Simulation summary

Within rev-vdW-DF2//r²SCAN+rVV10, CO on α-cristobalite SiO₂ (101) with 4.9 CH₃ groups bonded to Si per square nanometre (coverage 0.61 per nm², reacted: C2H3O (with CH3 from the surface, on Si)) (remark: not checked against measurements; other products may be lower) is found to have an E_ads for reactive adsorption from the gas phase (negative if exothermic) of -0.15 eV. Within r²SCAN+rVV10, ZnMe2 adsorbed on bare bixbyite In2O3(111) (coverage 0.56 per nm², reacted: split into ZnCH3 (on O) and CH3 (on O), 1 Zn-C bond opened) (remark: not checked against measurements; electrons probably enter the slab's conduction band, so it's sensitive to the cell and method; other products may be lower) is found to have an E_ads for reactive adsorption from the gas phase (negative if exothermic) of -1.98 eV.